Simulation summary

wurtzite-structure ZnO with 25% of its cation sites occupied by Ca, (0001)-oriented film at -2% biaxial strain, single Zn<sub>36</sub>Ca<sub>12</sub>O<sub>48</sub> special quasirandom structure by DFT-r2SCAN (remark: not checked against measurements) => c-axis longitudinal speed of sound under open-circuit conditions 6.23 km/s
Si-doped wurtzite Zn<sub>0.67</sub>Mg<sub>0.33</sub>O with Si on 2.08% of cation sites and charge-compensating vacancies on 2.08% of cation sites, zero external stress, random alloy modelled by one Zn<sub>30</sub>Mg<sub>16</sub>SiO<sub>48</sub> SQS by DFT-r2SCAN (remark: not checked against measurements) => c-axis longitudinal speed of sound under open-circuit conditions 6.70 km/s
wurtzite Al<sub>0.67</sub>Sc<sub>0.33</sub>N co-doped with Mg (2.08% of cation sites) and Si (2.08% of cation sites), zero external stress, random alloy modelled by one Al<sub>30</sub>Sc<sub>16</sub>SiMgN<sub>48</sub> SQS by DFT-PBEsol => c-axis longitudinal speed of sound under open-circuit conditions 8.47 km/s
Sc-doped wurtzite Zn<sub>0.67</sub>Mg<sub>0.33</sub>O with Sc on 8.33% of cation sites and charge-compensating vacancies on 4.17% of cation sites, zero external stress, random alloy modelled by one Zn<sub>26</sub>Mg<sub>16</sub>Sc<sub>4</sub>O<sub>48</sub> SQS by DFT-PBEsol (remark: not checked against measurements) => c-axis longitudinal speed of sound under open-circuit conditions 5.92 km/s
wurtzite GaN with Sr on 25% of the cation sites and Si on 25% of the cation sites, stress-free, one quasi-random Ga24Sr12Si12N48 cell by DFT (LDA) (remark: not checked against measurements) => c-axis longitudinal speed of sound under open-circuit conditions 7.06 km/s